{"compound": "O on N's site with added H near the interface of Al2O3 on GaN(0001)", "system": "0.9 Å into the GaN from interface 1, the Ga face, (0001), of GaN against Al2O3", "method": "r2SCAN meta-GGA", "remark": "one site in one model; the same calculation in HSE06 missed its lab check", "Et − Ev (+2/0), GaN [eV]": 2.01}
{"compound": "interstitial H in the near-interface region of the HfO2/GaN(0001) system", "system": "z = 3.9 Å into the a-HfO2 from interface 1, GaN Ga face (0001) against amorphous HfO2, coordination 1 O (q = +1) and 3 Hf (q = -1)", "method": "HISS", "remark": "one site in one model; one charge is only metastable; the glass itself may hold the carrier; includes a wider rearrangement of the stack; its depth differs with its charge; the same calculation in HSE06 missed its lab check", "Et − Ev (+1/-1), GaN [eV]": 4.24}
{"compound": "gallium vacancy in the vicinity of the interface between a pseudomorphic Al0.5Ga0.5N layer and GaN(0001)", "system": "1.6 Å into the GaN from interface 2 (N-face (000-1) GaN against Al0.5Ga0.5N), site bonded to 4 N", "method": "HISS", "remark": "one site in one model; a metastable level in HSE06; the defect moves or rebonds away from this site; a broken-symmetry spin state; the same calculation in HSE06 missed its lab check", "Et − Ev (+2/+1), GaN [eV]": 0.49}
{"compound": "gallium vacancy in the vicinity of the interface between a pseudomorphic Al0.25Ga0.75N layer and GaN(0001)", "system": "in GaN, 3.6 Å from interface 1 (GaN (0001), Ga face, against Al0.25Ga0.75N), 4 N neighbours", "method": "HSE06 hybrid DFT", "remark": "one site in one model; the defect moves or rebonds away from this site; includes a wider rearrangement of the stack; this method missed its lab check", "Et − Ev (+4/+3), GaN [eV]": 0.15, "depth of the (+4/+3) level below the GaN conduction band minimum [eV]": 3.06, "Et − Ev (+4/+3), Al0.25Ga0.75N [eV]": 0.40, "depth of the (+4/+3) level below the Al0.25Ga0.75N conduction band minimum [eV]": 3.32}
{"compound": "interfacial N dangling bond backed by three Ga, with F added, in SiO2 on the polar faces of GaN", "system": "N-face GaN(000-1)/SiO2, interface no. 2, 1.1 Å on the GaN side", "method": "HISS", "remark": "one site in one model; a lower structure may be missing; the passivant doesn't stay bonded at the defect; the defect moves or rebonds away from this site; the same calculation in HSE06 missed its lab check", "Et − Ev (-1/-2), GaN [eV]": 2.70}